Calculated properties

Calculations on WVSSe3 (P3m1, no. 156) with PBEsol+DMFT yield a largest lasting moment of a d shell in the paramagnet of 0.537 μB, a largest instantaneous moment of a d shell of 1.937 μB and a mass enhancement of the quasiparticles of 1.438.
Calculations on Er2CuO4 (I4/mmm) with PBEsol+DMFT yield a largest lasting moment of a d shell in the paramagnet of 0.239 μB, a largest instantaneous moment of a d shell of 0.800 μB and a mass enhancement of the quasiparticles of 2.121.
Calculations on FeRu4In5 (P4/mmm) (at 5 GPa) with PBEsol+DMFT yield a largest lasting moment of a d shell in the paramagnet of 1.955 μB, a largest instantaneous moment of a d shell of 2.373 μB and a mass enhancement of the quasiparticles of 2.588.
With PBEsol+DMFT, we obtain for Co7Ag (P-6m2) a largest lasting moment of a d shell in the paramagnet of 0.928 μB, a largest instantaneous moment of a d shell of 1.645 μB and a mass enhancement of the quasiparticles of 2.612.
Calculations on Pt4RhCu5 (C2/m, no. 12) with PBEsol+DMFT yield a largest lasting moment of a d shell in the paramagnet of 0.220 μB, a largest instantaneous moment of a d shell of 1.230 μB and a mass enhancement of the quasiparticles of 1.081.
With PBEsol+DMFT, we obtain for V5Ru4Pt (P4/mmm, no. 123) a largest lasting moment of a d shell in the paramagnet of 0.774 μB, a largest instantaneous moment of a d shell of 2.018 μB and a mass enhancement of the quasiparticles of 1.500.
Calculations on TaVSi6C8 (Pm, no. 6) (+3% [100] uniaxial strain, lateral dimensions fixed) with PBEsol+DMFT yield a largest lasting moment of a d shell in the paramagnet of 0.439 μB, a largest instantaneous moment of a d shell of 1.742 μB and a mass enhancement of the quasiparticles of 1.222.
Calculations on hexagonal CrSi2 with PBEsol+DMFT yield a largest lasting moment of a d shell in the paramagnet of 0.000 μB and a largest instantaneous moment of a d shell of 1.800 μB.
With PBEsol+DMFT, we obtain for Cr3Al4Ga4 (Cm, no. 8) a largest lasting moment of a d shell in the paramagnet of 1.054 μB, a largest instantaneous moment of a d shell of 2.204 μB and a mass enhancement of the quasiparticles of 1.754.
Calculations on Mo4Au3O12 (Im-3, no. 204) ((001) biaxial strain, ε = +1%) with PBEsol+DMFT yield a largest lasting moment of a d shell in the paramagnet of 0.167 μB, a largest instantaneous moment of a d shell of 1.648 μB and a mass enhancement of the quasiparticles of 1.181.
With PBEsol+DMFT, we obtain for PdZrMoSe6 (P3m1, no. 156) a largest lasting moment of a d shell in the paramagnet of 0.445 μB, a largest instantaneous moment of a d shell of 1.948 μB and a mass enhancement of the quasiparticles of 1.268.
Calculations on NbRh2Zn (I4/mmm) with PBEsol+DMFT yield a largest lasting moment of a d shell in the paramagnet of 0.087 μB, a largest instantaneous moment of a d shell of 1.701 μB and a mass enhancement of the quasiparticles of 1.110.
With PBEsol+DMFT, we obtain for MnHg3Se4 (P-43m, no. 215) (+1% (111) biaxial strain, out-of-plane dimension fixed) a largest lasting moment of a d shell in the paramagnet of 4.511 μB and a largest instantaneous moment of a d shell of 4.554 μB.
With PBEsol+DMFT, we obtain for MnPb3S2Te2 (R-3m, no. 166) a largest lasting moment of a d shell in the paramagnet of 4.837 μB and a largest instantaneous moment of a d shell of 4.854 μB.
With PBEsol+DMFT, we obtain for WFeRu6 (P4/mmm) (+3.38% shear strain between [001] and [110]) (remark: not the ground state) a largest lasting moment of a d shell in the paramagnet of 1.181 μB, a largest instantaneous moment of a d shell of 2.162 μB and a mass enhancement of the quasiparticles of 1.627.
With PBEsol+DMFT, we obtain for NiAl (P213) a largest lasting moment of a d shell in the paramagnet of 0.035 μB, a largest instantaneous moment of a d shell of 0.949 μB and a mass enhancement of the quasiparticles of 1.156.